α-cristobalite SiO2(101) with 4.9 single silanols per nm², band of the bend of OH bonded to Si (mixed with the Si-O stretch of OH bonded to Si; motion of the slab's own bonds; the lower in wavenumber of 2 such; 4 modes per cell) at the reacting site after the step O-MoOCl3* + H2O → O-MoOCl2(OH)* + HCl (earlier: MoOCl4 binds at O-H and loses Cl as HCl), 1.6 nm² cell
functional: r²SCAN+rVV10
remark: such values missed their lab check in r2SCAN+rVV10; the product may have lower forms
lowest harmonic frequency in the band: 961 cm-1
highest harmonic normal-mode frequency within the band: 985 cm-1